Simulation summary

When alpha-VIr [Cmmm, No. 65] (-0.5% strain applied along the [100] axis) is calculated with PBEsol+SOC (remark: doubtful: the average over energy may be far from the value at the Fermi level itself, and can even change the other way), the electronic density of states near the Fermi level (within about 0.2 eV) is 0.678 states/eV per atom. We ran GGA-PBEsol on AgF2 [P21/c] (+1% biaxial strain in the (001) plane) and found that its electronic density of states near the Fermi level (within about 0.2 eV) is 0.440 states/eV per atom, its strain energy is 0.242 meV/atom and its mean in-plane normal stress in the tension-positive convention is 0.260 GPa. We ran HSE on monoclinic PdTe₅ [P2/m, No. 10] and found that its electronic density of states near the Fermi level (within about 0.2 eV) is 0.294 states/eV per atom. We ran LDA on tetragonal Co₄Al₃Ge [P4/mmm, No. 123] and found that its electronic density of states near the Fermi level (within about 0.2 eV) is 0.745 states/eV per atom and its maximum spin magnetic moment on a single atom is 0.039 μB. When NbNi [P4/mmm] is calculated with HSE, the electronic density of states near the Fermi level (within about 0.2 eV) is 0.568 states/eV per atom and the mean Fermi velocity ⟨vF⟩ is 7.482 10⁵ m/s. We ran r²SCAN on rhombohedral V₂IrC [R3m, No. 160] (+0.5% strain applied along the [112̄0] axis) and found that its electronic density of states near the Fermi level (within about 0.2 eV) is 0.509 states/eV per atom, its mean Fermi velocity ⟨vF⟩ is 3.166 10⁵ m/s, its strain energy is 0.430 meV/atom and its uniaxial normal stress (compression negative) is 2.141 GPa. We ran TASK on orthorhombic NbZr₃Ga₂ [Fmm2, No. 42] (remark: doubtful: the average over energy may be far from the value at the Fermi level itself, and can even change the other way) and found that its electronic density of states near the Fermi level (within about 0.2 eV) is 0.656 states/eV per atom. When WMoRu [P4/nmm] (on the lattice of NbMoRu) is calculated with GGA-PBEsol, the electronic density of states near the Fermi level (within about 0.2 eV) is 0.760 states/eV per atom, the orientationally averaged unscreened plasma frequency is 3.978 eV, the ab-plane unscreened plasma frequency is 4.482 eV, the intraband plasma energy for polarisation parallel to the c axis is 2.703 eV, the orientation-averaged ρλ product is 12.02 10⁻¹⁶ Ω m² and the resistivity–mean free path product in the basal plane is 9.266 10⁻¹⁶ Ω m². When LaY4Cu [P4/mmm] is calculated with GGA-PBEsol, the electronic density of states near the Fermi level (within about 0.2 eV) is 1.533 states/eV per atom, the GH is 22.32 GPa, the E_VRH is 57.52 GPa, the elastic modulus C11 is 82.82 GPa, the elastic modulus C12 is 23.17 GPa and the elastic modulus C13 is 36.78 GPa. When cubic CuPd₂In [Fm3̄m, No. 225] is calculated with r2SCAN+D3(BJ)-ATM, the electronic density of states near the Fermi level (within about 0.2 eV) is 0.378 states/eV per atom and the mean Fermi velocity ⟨vF⟩ is 8.668 10⁵ m/s. When tetragonal MgSc₂Pd₃ [P4/mmm, No. 123] (+1.2% strain applied along the [110] axis) is calculated with TPSS (remark: doubtful), the electronic density of states near the Fermi level (within about 0.2 eV) is 0.496 states/eV per atom. When cubic AuAl [P2₁3, No. 198] is calculated with HSE, the electronic density of states near the Fermi level (within about 0.2 eV) is 0.169 states/eV per atom. When hexagonal zirconium monoxide (+3.6% [0001]/[11̄00] shear strain) is calculated with LDA, the electronic density of states near the Fermi level (within about 0.2 eV) is 0.063 states/eV per atom, the strain energy is 7.568 meV/atom and the tangential stress is 5.439 GPa. We ran optB88-vdW on L12 TiNi₃ and found that its electronic density of states near the Fermi level (within about 0.2 eV) is 0.616 states/eV per atom, its mean Fermi velocity ⟨vF⟩ is 1.687 10⁵ m/s, its GH is 89.63 GPa, its E_VRH is 233.1 GPa, its elastic modulus C11 is 286.9 GPa and its elastic modulus C12 is 148.1 GPa. We ran HSE on tetragonal Hf₅W [P4/mmm, No. 123] and found that its electronic density of states near the Fermi level (within about 0.2 eV) is 1.077 states/eV per atom, its GH is 49.28 GPa, its E_VRH is 128.7 GPa, its elastic modulus C11 is 194.6 GPa, its elastic modulus C12 is 64.19 GPa and its elastic modulus C13 is 89.48 GPa. When Zr3In2Si [P4/mmm] is calculated with GGA-PBEsol, the electronic density of states near the Fermi level (within about 0.2 eV) is 0.595 states/eV per atom, the GH is 29.21 GPa, the E_VRH is 80.55 GPa, the elastic modulus C11 is 180.7 GPa, the elastic modulus C12 is 64.19 GPa and the elastic modulus C13 is 84.24 GPa.